Simulation summary

According to r²SCAN, Zr5As2Te4 (R-3m) has a net spin moment of 0.0 Bohr magnetons per atom.